Computed values

Calculations on the reaction O-AlMe(OiPr)* → O-AlHMe* + Me2C=O (β-hydride elimination; following O-H* + AlMe2(OiPr) → O-AlMe(OiPr)* + CH4; the grafted Al is bonded to one O and one OH of the surface) on hydroxylated α-cristobalite SiO$_2$(101) with 4.9 single silanols per nm² (1.63 nm² cell) with HSE06-D3(BJ)//r²SCAN+rVV10 (remark: not checked against measurements; a higher saddle may lie on the way) yield an activation energy of 2.45 eV, a reverse activation barrier measured from the adsorbed final state of 0.57 eV and a maximum uphill energy along the full pathway through desorption, from any state to any later one of 2.69 eV.
With DFT (r2SCAN), we obtain for GaN in P6$_3$mc (wurtzite structure, in tension along [2-1-13], other stresses relaxed) a small-strain Young's modulus of 281 GPa.
Calculations on tetragonal Al$_3$Zr (D023 structure) with LAK (remark: not checked against measurements) yield a (ρ₀λ)_a, constant mean free path of 16.3 ×10⁻¹⁶ Ω m², a ρλ along the c axis at constant λ of 29.7 ×10⁻¹⁶ Ω m² and a direction-averaged ρ₀λ product (constant mean free path approximation) of 19.2 ×10⁻¹⁶ Ω m².
With PW6B95-D3(BJ)//ωB97X-D3(BJ), we obtain for the entrance-channel complex of the gas-phase RhCl(CO)$_2$ + SiH$_3$ → Rh(CO)$_2$ + SiH$_3$Cl abstraction (doublet) (remark: not checked against measurements) an enthalpy relative to the separated reactants at 298 K of -169.9 kJ mol⁻¹.
With r²SCAN+rVV10//rev-vdW-DF2, we obtain for the elementary step CH$_3$NHCH* + * → CH$_3$NHC* + H* on Rh(111) (remark: not checked against measurements; the slab's lower magnetic state isn't used) a reaction energy at infinite separation of the adsorbed species of -0.51 eV.
With HSE06 on r²SCAN geometries, we obtain for a Ga atom (bonded to 4 O; 3.19 Å from the defect) at interstitial H (charge -1; as H on metal; nearest metals Zn at 1.7 Å, Ga at 1.7 Å, Zn at 2.7 Å, Ga at 3.2 Å and Ga at 3.2 Å) in InGaZnO$_4$ with an amorphous structure (remark: such values missed their lab check; a learned potential made the glass; usually not the lowest form at this charge; the sign means little, as η is near 1) a C_Q (e²qQ/h) of ⁷¹Ga of 10.9 MHz.
With HSE06-D3(BJ) on r²SCAN+rVV10 geometries, we obtain for an individual O$_2$ molecule on an unsupported graphene monolayer containing a single-ring six-vacancy cluster with 6 N_C substitutions on its rim (at the transition state for passing through) a net spin magnetic moment μ$_s$ of 2 Bohr magnetons.
With r²SCAN+SOC + Boltzmann transport, we obtain for RhBe in Pm-3m (remark: the same calculation in r2SCAN missed its lab check) a phonon-limited electrical resistivity at 295 K of 6.49 μΩ·cm, a phonon-limited electrical resistivity at 373 K of 8.38 μΩ·cm and a phonon-limited electrical resistivity at 673 K of 14.6 μΩ·cm.
Calculations on the gas-phase dissociative electron attachment e⁻ + MgEt(NH2) → Mg(NH2)⁻ + C2H5 with ωB97M-V//ωB97X-D3(BJ) (remark: not checked against measurements) yield a 0 K thermochemical limit for the reaction of 1.43 eV.
Calculations on the reaction In* + CO(g) → In(CO)* at a top In atom (originally bonded to 6 F) on InF3(01-12) (1.17 nm² cell) with rev-vdW-DF2//r²SCAN+rVV10 (remark: not checked against measurements) yield a reaction energy of the ligand's uptake of -0.24 eV.
With ωB97X-D3(BJ), we obtain for the gas-phase ligand exchange MoH2Cp2 + BCl3 → MoHCp2Cl + BHCl2 a first reactant's reacting Mo–H bond length of 1.67 Å, a Mayer bond order of the reacting Mo-H bond in the first reactant of 0.84, a Hirshfeld charge of Mo in the first reactant of 0.35 e, a reacting B-Cl bond distance in reactant 2 of 1.74 Å, a BO_Mayer(B–Cl) of the reacting bond in reactant 2 of 1.33 and a Hirshfeld (stockholder) charge of boron in the second reactant of 0.16 e.
Calculations on a shorted capacitor of wurtzite Zn0.67Mg0.33O (0001) between Pt(111) electrodes (8 cation planes thick, ordered alloy with zigzag chains of the rarer cation, fcc Pt strained to fit the film, abrupt single-domain model) with LDA on r²SCAN+rVV10 geometries (remark: the same calculation in HSE06 missed its lab check; a band edge may be pinned at the Fermi level) yield a conduction-band offset from the electrode Fermi level (P away from the interface) of 0.14 eV, an electron Schottky barrier height with polarization pointing toward the interface of 0.68 eV, an E$_F$ − E$_V$ at the interface that the polarisation points away from of 1.51 eV and a hole barrier height for polarization directed toward the interface of 0.97 eV.
With harmonic transition-state theory on optB88-vdW//rev-vdW-DF2, we obtain for the reaction CHCHCHCCH* → CHCHCH* + CHC* on Si-terminated IrSi(011) (axes b < a < c) (remark: the same calculation in rev-vdW-DF2 missed its lab check on barriers) a log₁₀ of the forward rate constant k$_f$ (s⁻¹) at 200 °C of 0.2, a log₁₀ of the forward rate constant k$_f$ (s⁻¹) at 300 °C of 2.6, a log₁₀ of the forward rate constant k$_f$ (s⁻¹) at 400 °C of 4.3 and a log10 of the reverse reaction rate per site in s⁻¹ at unit coverages and 300 °C of 6.3.
With r²SCAN+rVV10, we obtain for an isolated W adatom on Cu(111) with 25% In in the top layer (remark: functionals disagree on its spin; the added element's arrangement is assumed) a nearest-neighbor Cu distance at the saddle point of the minimum-barrier hop of 2.33 Å, a vertical distance above the clean surface's outermost atom at the saddle of the minimum-barrier hop of 1.21 Å, a q$_{Bader}$(TS), lowest-barrier hop of 0.18 e and a size of the adatom's Hirshfeld spin moment at the activated state of the easiest hop of 3.22 Bohr magnetons.
Calculations on the reaction Si-CH3 + NH3 → Si-NH2 + CH4 of one molecule with one Si-CH3 bond in OSG (SiCOH) with one methyl group per Si atom (modeled as Si$_{22}$C$_{22}$O$_{33}$H$_{66}$) (at the bond with the lowest transition state found) with r²SCAN+rVV10 (remark: barely checked against measurements; the glass is a bond-switching model; probably about 0.2 eV too low, to judge by coupled cluster on molecules; the molecule may have easier ways to react) yield an energy barrier relative to the most stable pre-reaction complex at the bond of 1.99 eV.
Calculations on the aqueous cleavage of the Si-N bond of Si(NH2)2-NH in the ring Si(NH2)2NH(SiH2NH)2 (a cluster model of silicon nitride) by F⁻ (3 further explicit waters, etchant at 1 mol/L, associative path) with ωB97M-V/SMD//B3LYP-D4 (remark: this method missed its lab check) yield a third-step (Si–N bond scission) transition-state electronic energy relative to the reactants at infinite separation of -2.0 kJ mol⁻¹ and an electronic energy of the post-reaction complex with respect to the separated reactants of -71.9 kJ mol⁻¹.
Calculations on the mean line of the regular Hf atoms 3 to 5.5 Å from the metal in the monoclinic HfO2(010) in a stack of monoclinic HfO2(010) between TiN(001) electrodes with 3.7 more O per nm² with PBEsol on r²SCAN geometries (remark: one small model of the interface; the frozen core made Hf's shifts 21% too large in test molecules) yield a site-to-site standard deviation of the initial-state Hf 4f binding energy shift of 0.25 eV.
With ωB97X-D3(BJ), we obtain for gaseous CF3CO (name: trifluoroacetyl radical) a highest Hirshfeld-partitioned spin population at a single C center of 0.54 and a Hirshfeld ρ$_s$(O) of 0.27.
With r²SCAN+rVV10, we obtain for one Ar atom in borosilicate glass (BSG) with 4 B atoms per 15 Si atoms (Si$_{30}$B$_8$O$_{72}$ cell) (at one cell's bottleneck, in a ring of 8 Si, 3 B and 11 O atoms, centred 1.92 Å from the nearest atom of the undisturbed glass, closest contact Ar to O 2.67 Å) (remark: not checked against measurements; the glass is a bond-switching model) an overall permeation barrier along the optimal minimum-energy path (MEP) through the glass, referenced to the isolated gas species of 0.88 eV, a diffusion activation energy E$_D$ (maximum along the most favourable pathway through the glass, measured from the most stable site) of 1.13 eV and a ΔZPE (permeation barrier) of 0.02 eV.
With rev-vdW-DF2 with HSE06 band edges, we obtain for interstitial B in MgAl2O4 spinel in Fd-3m (with the pure elements as reservoirs) (remark: a lower state may be missing; an unsure finite-size correction; not checked against measurements) a defect formation energy at mid-gap of 3.78 eV and a lowest-formation-energy charge state at midgap of 3 e.
With RPBE//rev-vdW-DF2, we obtain for the reaction SiBrN(CH3)2* → SiN(CH3)2* + Br* on Si-terminated TaSi2(10-12) (remark: not checked against measurements) a reaction energy at infinite separation of the adsorbed species of -0.37 eV.
Calculations on InAs in F-43m (in tension along [100], other stresses relaxed) with DFT (r2SCAN) yield an ε$_{trans}$ (⊥ load, ⊥ [010]) at ε$_{axial}$ = +30% of -7.1 %, an ε$_{trans}$ (⊥ load, ⊥ [010]) at ε$_{axial}$ = +32.5% of -7.8 %, an ε$_{trans}$ (⊥ load, ⊥ [010]) at ε$_{axial}$ = +35% of -8.6 % and an ε$_{trans}$ (⊥ load, ⊥ [010]) at ε$_{axial}$ = +37.5% of -10.1 %.
With ωB97M-V/SMD//B3LYP-D4, we obtain for the second transition state in the aqueous oxidation of the Ge-Ge bond of GeH2F-GeH3 (a cluster model of germanium) by H2O2 (3 further explicit waters, etchant at 1 mol/L, multistep oxidation; at this point: 2 Ge-O bonds form, Ge-Ge breaks and O-O breaks) a Ge-Ge Wiberg bond order (bond to the leaving group) of 0.73, an IAO-derived charge of the germanium center of 0.85 e, a charge of the departing Ge atom in the intrinsic atomic orbital basis of 0.28 e and a Wiberg bond index (WBI) for the incipient Ge–O bond of 0.05.
With hybrid DFT (HSE06), we obtain for a vacant O site near the interface of SiO$_2$ on 4H-SiC (0001) and (000-1) (3.1 Å into the amorphous SiO2 from interface 1, the Si face, (0001), of 4H-SiC against SiO2, total charge 0, reaction: Si-Si + H2O → Si-OH + H-Si) (remark: one path at one site in one model; not checked against measurements) an energy change from the isolated neutral site and gaseous H$_2$O to the initial state of 0.07 eV and a relative energy of the final state (zero: separated neutral site and H$_2$O gas molecule) of -0.73 eV.